Computed values

tetragonal C$_{24}$H$_{20}$BNa (space group I$\bar{4}$2m) by hybrid DFT (HSE06) => theoretical band gap 4.71 eV
Rh5IrB4 (space group C2/m) by DFT (r2SCAN) => interband ε2 (3 eV) 12, interband ε2 (5 eV) 10